Calculated properties

transition-state theory on PBEsol with r2SCAN+rVV10's prefactor run on isolated Mo adatom on strained Al(111) (in-plane εxx = εyy = −1.5%) (remark: not checked against measurements; the search for paths was incomplete; a saddle lies slightly off the traced path; functionals disagree on its spin) finished: adatom hop rate per path along the easy diffusion direction at 25 °C = 1.1e+11 s⁻¹